{"compound": "Fr4TlBr5", "space_group": "I4", "method": "LAK", "conduction-band effective mass [mₑ]": 0.79}
{"compound": "CuAgCo2", "space_group": "#139", "system": "(100) surface plane, 5.3 Å film", "method": "HSE06", "calculated bandgap energy [eV]": 0.00}
{"compound": "In4AgCu3ZrHf3Mg4", "space_group": "#160", "method": "PBEsol", "energy of mixing ΔE_mix (reference states: Mg4Hf4Cu3AgIn4 and Mg4Zr4Cu3AgIn4, both in space group P-43m) [meV atom⁻¹]": -1.21}
{"compound": "TiWMn4", "space_group": "F-43m", "system": "Mg substituting for Ti, 1 in 4", "method": "HSE06", "energy of substitution [eV]": 1.55}
{"compound": "NaGeP", "space_group": "P63mc", "method": "PET-OMAD-S (machine-learned potential)", "lowest ω_opt(Γ) (< 0 if imaginary) [cm^-1]": 50.26}
{"compound": "MoScO2", "space_group": "#166", "system": "(10-10) surface plane, 4.4 Å film", "method": "rMS-RPBEl", "work function Φ [eV]": 3.70}
{"compound": "orthorhombic ZnGeN2", "space_group": "Pna21", "system": "W substituting for Ge, 1 in 8", "method": "TPSS", "total spin magnetic moment of the cell [μB]": 1.926, "largest local magnetic moment (spin contribution) [μB]": 1.379}
{"compound": "Al5CuNi4", "space_group": "#123", "system": "(101) surface plane, 8.5 Å film", "method": "PBEsol", "γ_surf [J m-2]": 2.38}
{"compound": "Rb2AgNbS4", "space_group": "Fddd", "system": "(010) surface, 10.1 Å film", "method": "HISS+SOC", "calculated smallest direct gap [eV]": 2.739}
{"compound": "Zn2CdMgTe4", "space_group": "#38", "system": "indium dopant on a zinc site, 1 in 8", "method": "PBEsol", "calculated largest energy gap near the Fermi level [eV]": 0.867, "calculated energy separation between the highest filled and lowest empty states [eV]": 0.000}
{"compound": "CoLiNa2H6", "space_group": "#225", "system": "(110) surface plane, 4.9 Å film", "method": "HSE06", "separation of the film's two opposite outermost atomic planes [Å]": 4.373, "minimum interatomic distance [Å]": 1.504}
{"compound": "Cr2Pd6Ni", "space_group": "Fmmm", "method": "PET-OMat-S (machine-learned potential)", "remark": "not the ground state", "lowest ω_opt(Γ) (< 0 if imaginary) [cm^-1]": 108.6}
{"compound": "RhCa2", "space_group": "#140", "method": "TM", "density of states within about 0.2 eV of the Fermi energy [states/eV per atom]": 0.589}
{"compound": "NiCo2Fe", "space_group": "#99", "method": "HSE06", "net magnetic moment μ [μB/atom]": 1.87}
{"compound": "AuPtTi", "space_group": "#107", "system": "(110) surface plane, 11.8 Å film", "method": "PBEsol", "γ_surf [J m-2]": 1.62}
{"compound": "SnCo2Mg", "space_group": "#123", "system": "gallium dopant on a tin site, 1 in 8", "method": "PBEsol+SOC", "density of states within about 0.4 eV of the Fermi energy [states/eV per atom]": 0.721, "total spin magnetic moment of the cell [μB]": 1.431, "largest local magnetic moment (spin contribution) [μB]": 0.114, "maximum absolute local orbital moment [μB]": 0.002}
{"compound": "InZr4GeN2", "space_group": "#187", "system": "(11-20) surface plane, 8.1 Å film", "method": "r²SCAN", "average nearest-neighbour interatomic distance [Å]": 2.349, "separation of the film's two opposite outermost atomic planes [Å]": 6.580, "minimum interatomic distance [Å]": 2.087}
{"compound": "Al8NiSc2", "space_group": "#123", "system": "neutral nickel interstitial, 44-atom cell", "method": "r²SCAN", "largest displacement magnitude among host-lattice atoms [Å]": 0.039}
{"compound": "Al2Th2C3", "space_group": "#58", "system": "zirconium dopant on a thorium site, 1 in 8", "method": "HSE06", "density of states within about 0.4 eV of the Fermi energy [states/eV per atom]": 0.075}
{"compound": "Ta6BaO16", "space_group": "#38", "method": "HSE06", "calculated largest energy gap near the Fermi level [eV]": 3.765, "calculated energy separation between the highest filled and lowest empty states [eV]": 3.765}
{"compound": "Cu4Pd7Ti", "space_group": "#164", "system": "(10-10) surface plane, 7.4 Å film", "method": "r²SCAN", "γ_surf [J m-2]": 1.63}
{"compound": "Zn2Zr3Sc2", "space_group": "#160", "system": "(11-20) surface plane, 7.2 Å film", "method": "PBEsol", "γ_surf [J m-2]": 1.60}
{"compound": "SnPbSSe", "space_group": "#8", "system": "bromine dopant on a sulfur site (site 1 of 2), 1 in 9", "method": "r2SCAN+rVV10", "remark": "doubtful", "energy of substitution [eV]": 0.08}
{"compound": "Sc2SiTe", "space_group": "#166", "method": "r²SCAN", "mean atomic volume [Å³/atom]": 23.2}